[r2SCAN meta-GGA] titanium dioxide [I4/m], point defect Cl(O) (2-fold site), 1 out of 24: unit-cell parameter a = 8.800 Å, lattice constant c = 3.777 Å, mean dopant-site bond length (CN = 2) = 2.301 Å, relative change in mean atomic volume = 2.670 %
[HSE06 hybrid DFT] Sn₃Sb₂As(001) surface [I4/mmm], 17.9 Å thick film (remark: doubtful): density of states within about 0.2 eV of the Fermi energy = 0.428 states/eV per atom
[GGA-PBEsol] Mn₂CrCGe [I4/mcm] (remark: doubtful): B0 = 227 GPa
[MACE-MPA-0 (machine-learned potential)] ruthenium diboride(100) surface [Pmmn], 4.3 Å thick film: specific surface energy = 2.41 J/m^2
[r2SCAN meta-GGA] silver trifluoride [Im3̄]: unit-cell parameter a = 8.098 Å
[GGA-PBEsol] Au2SnSb2 [R-3m], (11-20) surface, 8.2 Å film (remark: doubtful): density of states within about 0.2 eV of the Fermi energy = 0.420 states/eV per atom
[GGA-PBEsol] Hf₃RuZn₂, thin film exposing the (110) face, ~9 Å thick: unit-cell parameter a = 4.573 Å, b-axis lattice constant = 9.776 Å, mean NN distance = 2.734 Å, z_max − z_min of the atomic positions = 6.963 Å
[vdW-DF-cx] Ir₃Si [I4/mcm]: density of states within about 0.4 eV of the Fermi energy = 0.617 states/eV per atom